Simulation summary

DFT (r2SCAN) gives ScFeC2 in P4/nmm, no. 129 a density of states within about 0.2 eV of the Fermi level of 0.405 states/eV per atom, a spin polarisation near the Fermi level of -23.37 % and a largest spin moment on one atom of 2.083 μB.
DFT (PBEsol) predicts that TiIn2AlO6 in R3, no. 146 has a density of states within about 0.2 eV of the Fermi level of 0.386 states/eV per atom, a spin polarisation near the Fermi level of 79.26 % and a largest spin moment on one atom of 0.530 μB.
BEEF-vdW predicts that LaNi in P63/mmc, no. 194 has a density of states within about 0.2 eV of the Fermi level of 0.979 states/eV per atom and a mean Fermi velocity of 3.267 10⁵ m/s.
r2SCAN-L predicts that Mn3B4 in Immm, no. 71 (under biaxial strain of -2.4% in the (100) plane) has a density of states within about 0.2 eV of the Fermi level of 0.517 states/eV per atom, a spin polarisation near the Fermi level of 15.19 % and a largest spin moment on one atom of 1.945 μB. Measurements on unstrained Mn3B4 (orthorhombic, Immm) find an ordered moment of 0.44 μB (for Mn, 4.2 K, Mn II site).
r2SCAN+rVV10 predicts that GeSe3 in P21/m, no. 11 (under biaxial strain of -1.6% in the (001) plane) has a density of states within about 0.2 eV of the Fermi level of 0.086 states/eV per atom.
AM05 gives Hf2Si3Ge in Amm2, no. 38 a density of states within about 0.2 eV of the Fermi level of 0.257 states/eV per atom.
AM05 predicts that MgZr4N5 in Immm, no. 71 has a density of states within about 0.2 eV of the Fermi level of 0.249 states/eV per atom.
DFT (PBEsol) predicts that MAX-phase Zr2InN (sheared by +2.25% between the [0001] and [1-100] axes) has a density of states within about 0.2 eV of the Fermi level of 0.410 states/eV per atom, an energy relative to the unstrained cell of 2.512 meV/atom and a shear stress of 2.107 GPa.
DFT (PBEsol) predicts that Sc4CoCu3 in P4/mmm, no. 123 (under biaxial strain of -2.4% in the (001) plane) has a density of states within about 0.2 eV of the Fermi level of 0.726 states/eV per atom, a spin polarisation near the Fermi level of -0.35 %, a magnetocrystalline anisotropy (positive for an easy axis) of 0.001 meV/atom, a magnetocrystalline anisotropy per volume (positive for an easy axis) of 0.008 MJ/m³, an orbital moment of the most magnetic element of 0.025 μB and a mean in-plane stress, positive in tension of -3.048 GPa.
DFT (PBEsol) predicts that Pt4NiCu5 in P4/mmm, no. 123 (under biaxial strain of +2% in the (001) plane) (remark: doubtful) has a density of states within about 0.2 eV of the Fermi level of 1.092 states/eV per atom, a spin polarisation near the Fermi level of -15.48 % and a largest spin moment on one atom of 0.211 μB.
DFT (r2SCAN) gives hcp Cd (under an applied pressure of 1.5 GPa) a density of states within about 0.2 eV of the Fermi level of 0.253 states/eV per atom.
r2SCAN+SOC gives HfTi5C4 in P3m1 (at 8 GPa) a density of states within about 0.2 eV of the Fermi level of 0.294 states/eV per atom.